First-principles data

Formula	Symmetry	System	Method	Remark	Result	experimental value
Mn3Na2Cl8	R-3m, #166	selenium incorporated on the chlorine sublattice (3-fold site), 1-in-16 replacement	HSE06	-	theoretical largest energy gap near the Fermi level 2.965 eV; theoretical E_LUMO − E_HOMO 0.000 eV; net spin magnetisation per cell 29 Bohr magnetons; maximum spin magnetic moment on a single atom 4.578 Bohr magnetons	-
Mg3IrGa3Ge2	P31m	-	r²SCAN	-	DOS near EF (about ±0.4 eV) 0.329 states/eV per atom	-
Sc10Bi5Sb3Te2	Amm2	-	PET-OMat-S (machine-learned potential)	-	heat of formation -0.83 eV atom⁻¹	-
AuCaSrN(1 1 0)	Cmcm, #63	10.8 Å thin film	rMS-RPBEl	doubtful: it includes the strain energy of another functional's geometry	surface energy γ 0.87 J m⁻²	-
MoAl12	Im-3	Be substituting for Al, 1 in 48	r²SCAN	-	a-axis length 7.518 Å; ⟨d⟩ from the doped site to its 11 NNs 2.742 Å; relative change in volume per atom -0.682 %	-
Sr3Ir4Sn4	I-42m	neutral Sn vacancy, 33-atom cell	MS-PBEl	-	DOS near EF (about ±0.4 eV) 0.539 states/eV per atom	-
ordered Cd0.125Zn0.875S0.75Te0.25	Cm, #8	neutral sulfur-site vacancy (site 4 of 4), vs. pure elements, 32 atoms/cell	PBEsol	-	energy of formation 3.78 eV	-
Zr2Hf5C7	I4/mmm, #139	nitrogen incorporated on the carbon sublattice (next to 2 Hf and 4 Zr), with 14.3% nitrogen	HISS	-	DOS near EF (about ±0.4 eV) 0.094 states/eV per atom	-
RuY3Ba	P6_3/mmc, #194	-	optB88-vdW	-	DOS near EF (about ±0.4 eV) 0.999 states/eV per atom	-
BaZrP2	C2/m	-	TPSS	-	DOS near EF (about ±0.4 eV) 0.210 states/eV per atom	-
Sn2TiS2TeSe3	Cm, #8	-	rev-vdW-DF2	-	heat of formation -0.57 eV atom⁻¹	-
Al2AgSc2	P4/mbm, #127	neutral silver-site vacancy, 30 atoms per supercell	PBEsol	-	DOS near EF (about ±0.4 eV) 0.736 states/eV per atom	-
CrPO5	-	sheet	HSE06	-	ionization potential 9.01 eV	-
Pd6HfSc	P6_3/mmc, #194	lanthanum incorporated on the scandium sublattice, 1-in-4 replacement	r²SCAN	-	ΔE_sub 0.70 eV	-
Sc3NiAu2	P-3m1	Pt substituting for Au (site 3 of 3), 8.33% Pt	r²SCAN	-	a-axis length 4.668 Å; c 11.55 Å; ⟨d⟩ from the doped site to its 14 NNs 3.035 Å; relative change in volume per atom -0.492 %	-
Zr3Co2Si4	C2/m, #12	hafnium incorporated on the zirconium sublattice (8-fold site), with 16.7% hafnium	r²SCAN	-	DOS near EF (about ±0.4 eV) 0.562 states/eV per atom	-
hexagonal LaH3O3	P63/m	-	r²SCAN	-	cell volume per atom 10.2 Å³ per atom	-
Ca2Pt3PdZn4	P-4m2	Au substituting for Zn (site 2 of 3), 1 in 16	PBEsol	-	ΔE_sub 0.54 eV	-
PbS	P6_3/mmc, #194	-	LDA	-	K0 62 GPa	PbS (galena, Fm-3m): bulk modulus 52.88 GPa (298 K)
Ga7Au2Ca3	C2/m, #12	neutral gallium antisite on the gold site, vs. pure elements, 36 atoms/cell	r²SCAN	-	energy of formation 0.62 eV	-
ordered Mg0.4Zn0.6Se0.8Te0.2(11-20)	R3m, #160	6.2 Å thin film	PBEsol	-	surface energy γ 0.38 J m⁻²	-
IrRh	Pmmn	-	v2-sregTM	doubtful	mean Fermi speed 4.577 10⁵ m/s	-
Hf3GeO8	P2/m	neutral Hf vacancy (site 1 of 2), 24-atom cell	vdW-DF-cx	doubtful	theoretical largest energy gap near the Fermi level 2.472 eV	-
TaZrCrC3	Imm2, #44	boron incorporated on the carbon sublattice (site 1 of 3), 1-in-15 replacement	PBEsol+DMFT	-	largest screened d-shell local moment in the paramagnetic phase 1.827 Bohr magnetons; largest instantaneous d-electron local moment 2.507 Bohr magnetons	-
Ni2Mn	I4_1/amd, #141	-	LDA	-	DOS near EF (about ±0.4 eV) 1.051 states/eV per atom; spin polarisation near the Fermi level 18.01 %; maximum spin magnetic moment on a single atom 3.477 Bohr magnetons	-
ScAsSe(0 0 1)	Pnma, #62	4.5 Å thin film	HISS	-	electron affinity 4.94 eV	-
CoCr2Ge	F-43m, #216	-	PBEsol	doubtful	DOS near EF (about ±0.2 eV) 0.980 states/eV per atom; mean Fermi speed 1.576 10⁵ m/s; spin polarisation near the Fermi level 85.13 %; isotropic shear modulus μ (Hill approximation) 67.98 GPa; Young's modulus E in the Hill approximation 183.4 GPa; single-crystal elastic constant C11 264.2 GPa	-
ordered LaAu2Ga1.5Al0.5	C222, #21	zinc incorporated on the gold sublattice (site 2 of 3), 1-in-12 replacement	PBEsol	-	DOS near EF (about ±0.4 eV) 0.497 states/eV per atom	-
AlZn3Ag4Ca2	C222, #21	gallium incorporated on the zinc sublattice (8-fold site), 1-in-9 replacement	HSE06	doubtful	DOS near EF (about ±0.4 eV) 0.330 states/eV per atom	-
ordered TiIn0.8Al0.2(1 1 0)	P4/mmm, #123	8.3 Å thin film	PBEsol	-	work function φ 4.13 eV	-
GaAgS2	P3m1, #156	-	HSE06	-	K0 78 GPa	GaAgS2 (I-42d): bulk modulus 66.8 GPa
HfTiMoNi	P4mm	neutral Hf vacancy, 32-atom cell	PBEsol	-	DOS near EF (about ±0.4 eV) 0.926 states/eV per atom	-